Simulation summary

P-for-Si substitution in layer 2 of a-Ti0.50Si0.50/Si interface sample 7 (site 1, NN: 1 Ti + 4 Si); r2SCAN (VASP, relaxed); bulk-to-site segregation energy: -0.362 eV; ΔSBH for electrons: -0.194 eV; dopant-induced volume change: -2.27 Å³
oxygen on Pt(111), after 1000 L of O2 at 300 K; kinetic Monte Carlo on the mean of r2SCAN and BEEF-vdW (remark: a saddle wasn't confirmed); oxygen coverage: 0.092 ML
Se substituting for Ge in atomic layer 1 (site 5, coordinated by 3 Ti, 1 Ge and 1 Si) in wide sample 3 of the interface between Si0.5Ge0.5 and amorphous Ti0.50(Si,Ge)0.50; r2SCAN (VASP, unrelaxed); bulk-to-site segregation energy: -2.88 eV; ΔSBH for electrons: -0.0751 eV
oxygen adsorbed on Mo(110); r2SCAN (VASP); ΔE_ads(O, θ = 1/4 ML): -4.31 eV; oxygen adsorption energy for the coverage step from 1/4 to 1/2 ML: -4.13 eV; oxygen adsorption energy for the coverage step from 1/2 to 1 ML: -3.51 eV; out-of-plane O vibration frequency at 1/4 monolayer: 491 cm-1
S diffusion hop along the Si⁰–C–CH2 path, with C substituting for Si²⁺ and CH2 for O, in Si(110)/SiO2 interface model H at a strain of -2.0% (entry 20: Si–Si bond length 2.40 Å, Si–O–Si bond angle 129°); PET-MAD (a learned potential); net energy change on hopping: 1.15 eV; migration energy: 2.07 eV
Se for Si in the film (site 2, with 4 Si as neighbours) at a contact of amorphous Ti0.50Si0.50 on Si, sample 18; r2SCAN (our DFT code, unrelaxed); bulk-to-site segregation energy: -0.932 eV; ΔSBH for electrons: -0.723 eV
B-for-Si substitution in layer 5 of a-Ti0.33(Si,Ge)0.67/Si0.5Ge0.5 interface sample 4 (site 1, NN: 1 Ge + 3 Si); HSE06 (our DFT code, unrelaxed); bulk-to-site segregation energy: -0.45 eV; ΔSBH for electrons: 1.17 eV
Σ5(210) boundary in molybdenum with C occupying interstice 3 and S replacing the tightly packed host atom; r2SCAN (our DFT code, on a learned potential's structure); specific GB resistivity γ: 1.356 fΩ m²
O hopping along Si⁰-Si²⁺-O at a Si(001)/SiO2 interface, model B (entry 31: Si-Si 2.34 Å, Si-O-Si 143°) at +2.0% strain with charge -1; HSE06; net energy change on hopping: 5.07 eV; migration energy: 5.45 eV
Tl diffusion via the O–Si⁴⁺–O path around site 9 (∠Si–O–Si = 134° and 138°) in Si(001)/SiO2 interface model A at a strain of +1.5%; PET-MAD (a learned potential); net energy change on hopping: 2.82 eV; migration energy: 3.20 eV
Σ5(310) boundary in tungsten modeled in a 2-fold cell with B occupying interstice 1 and C occupying interstice 3; PET-MAD (a learned potential); per-defect segregation energy: -2.70 eV; grain boundary energy (GBE): -0.575 J m⁻²; grain boundary expansion: 0.597 Å
As substituting for Si in plane 4 (site 1, 4 Si neighbors) at the a-Pt0.50Si0.50/Si interface, sample 3; r²SCAN; dopant-induced volume change: 2.75 Å³; energy remaining after the dopant is removed: 0.00091 eV; abs(ΔV) remaining after removal of the dopant: 0.075 Å³
O2 interacting with the -4%-strained Os(0001) slab carrying 3/4 ML of chemisorbed oxygen; BEEF-vdW (VASP); activation energy for O2 dissociation: 1.4 eV; O2 adsorption energy (dissociative): -0.998 eV; electron work function prior to the arrival of O2: 6.42 eV
Ga-for-Si substitution in layer 2 of a-Ti0.50Si0.50/Si interface sample 19 (site 4, NN: 1 Ti + 4 Si); a tunnelling model on r2SCAN (VASP, relaxed, force limit: 0.01); log10(ρc [Ω·cm²]): -9.20
sample 1 of the junction between amorphous Ti0.33Si0.67 and the underlying Si with one As atom in an interstice of the film (site 1, coordination shell of 2 Ti and 6 Si); PET-MAD (a learned potential, unrelaxed); bulk-to-site segregation energy: 2.05 eV
As-doped a-Ti0.50(Si,Ge)0.50/Si0.5Ge0.5 interface (sample 17, dopant on Si site 2 in layer 1, coordination 1 Ti + 3 Ge + 1 Si); PET-MAD (a learned potential, unrelaxed); bulk-to-site segregation energy: -0.198 eV
oxygen on Ru(0001) at -4.8% strain; BEEF-vdW (VASP, free layers: 2, k points: 12, layers: 4); ΔE_ads(O, θ = 1/4 ML): -2.43 eV; oxygen adsorption energy for the coverage step from 1/4 to 1/2 ML: -1.93 eV; oxygen adsorption energy for the coverage step from 1/2 to 1 ML: -1.05 eV; work function shift at 1/4 ML coverage: 0.37 eV; out-of-plane O vibration frequency at 1/4 monolayer: 512 cm-1
In for Si in plane 4 (site 1, with 2 Ge and 2 Si as neighbours) at a contact of amorphous Ti0.50(Si,Ge)0.50 on Si0.5Ge0.5, sample 17; PET-MAD (a learned potential, unrelaxed); bulk-to-site segregation energy: -0.244 eV
Σ3 (111) twin boundary in molybdenum with sulfur replacing the host atom at the spacious site; PET-MAD (a learned potential); per-defect segregation energy: -2.27 eV; grain boundary expansion: 0.889 Å
C migration along the NH–Si⁴⁺–O path (NH replacing O) at the Si(110)/SiO2 interface (model A, around site 8, Si–O–Si angles of 129° and 153°); PET-MAD (a learned potential); defect formation energy relative to the atom in c-Si: 2.95 eV; net energy change on hopping: 1.31 eV
Σ5(310) GB in Mo with F substituted at the compressed site; PET-MAD (a learned potential); per-defect segregation energy: -2.99 eV; grain boundary expansion: 0.802 Å
sample 1 of the a-Ti0.33(Si,Ge)0.67/Si0.5Ge0.5 contact stack with Sb-for-Ge substitution in the amorphous layer (site 3, local environment: 2 Ti, 3 Ge); r2SCAN (VASP, relaxed); bulk-to-site segregation energy: -0.999 eV; ΔSBH for electrons: -0.155 eV; dopant-induced volume change: 7.57 Å³
Sb for Ge in plane 3 (site 4, with 4 Si as neighbours) at a contact of amorphous Ni0.50(Si,Ge)0.50 on Si0.5Ge0.5, sample 2; a tunnelling model on r2SCAN (VASP, relaxed); log10(ρc [Ω·cm²]): -9.42
Si hop via Si0–Si2+–O at the (001) Si/SiO2 interface (model A, entry 24, d_Si–Si = 2.32 Å, θ_Si–O–Si = 139°); PET-MAD (a learned potential); net energy change on hopping: -1.51 eV; migration energy: 0.134 eV
Σ3 twist (110) grain boundary in Cu, second form, with S for its tight atom; PET-MAD (a learned potential); per-defect segregation energy: -0.483 eV; grain boundary energy (GBE): 0.507 J m⁻²; grain boundary expansion: 0.815 Å
Σ5(210) grain boundary in copper with oxygen atoms occupying interstices 1 and 2 in a 2-fold supercell; r2SCAN (VASP, on a learned potential's structure, mesh ang: 24); per-defect segregation energy: -1.14 eV; grain boundary energy (GBE): -0.253 J m⁻²
O/Al/W/Al(111) at +10.5% strain; PET-MAD (a learned potential); ΔE_ads(O, θ = 1/4 ML): -5.22 eV; oxygen adsorption energy for the coverage step from 1/4 to 1/2 ML: -5.47 eV; oxygen adsorption energy for the coverage step from 1/2 to 1 ML: -5.89 eV; out-of-plane O vibration frequency at 1/4 monolayer: 277 cm-1
Σ27(115) grain boundary in Cu with C in hole 1 and S for its roomy atom and its tight atom taken out; r²SCAN; per-defect segregation energy: -0.652 eV; grain boundary energy (GBE): 0.0515 J m⁻²; grain boundary expansion: 1.72 Å; specific GB resistivity γ: 0.7584 fΩ m²
oxygen adsorbed on a single atomic layer of aluminum on molybdenum (110); PET-MAD (a learned potential); ΔE_ads(O, θ = 1/4 ML): -5.43 eV; oxygen adsorption energy for the coverage step from 1/4 to 1/2 ML: -5.24 eV; oxygen adsorption energy for the coverage step from 1/2 to 1 ML: -6.11 eV; out-of-plane O vibration frequency at 1/4 monolayer: 353 cm-1
O_ads on Ru(0001) covered with one monolayer of Pt and then dosed with 30 L of O2 at 400 K; kinetic Monte Carlo on r2SCAN (our DFT code); oxygen coverage: 0.00 ML
O/Ru/Ir/Ru(0001) at +4% strain; PET-MAD (a learned potential); ΔE_ads(O, θ = 1/4 ML): -3.93 eV; oxygen adsorption energy for the coverage step from 1/4 to 1/2 ML: -3.52 eV; oxygen adsorption energy for the coverage step from 1/2 to 1 ML: -2.72 eV; out-of-plane O vibration frequency at 1/4 monolayer: 484 cm-1
H hopping along Si⁰-Si²⁺-CH2(for O) at a Si(110)/SiO2 interface, model H (entry 20: Si-Si 2.40 Å, Si-O-Si 129°); PET-MAD (a learned potential); net energy change on hopping: 0.720 eV; migration energy: 1.70 eV